DFT results

| Crystal | System | Theory | Remark | Nearest N neighbor distance of the Ta solute [Å] | Nearest Ru neighbor distance of the Ta solute [Å] | Ta solute charge from Bader analysis [e] | Atomic magnetic moment of the Ta solute, Hirshfeld partitioning [μ_B] | V_Voronoi of the Ta solute [Å3] |
|---|---|---|---|---|---|---|---|---|
| Ta at the Ru(0001)/N-terminated WC-type TaN(0001) coincidence interface | lowest-energy site, one solute atom per 1.01 nm², 16:13 surface unit cell match, twist angle 13.9°, TaN strain 2.2% and 2.2% | DFT (r2SCAN) | an idealized interface, with no sites tried inside the TaN | 2.07 | 2.65 | 1.81 | 0.00 | 12.6 |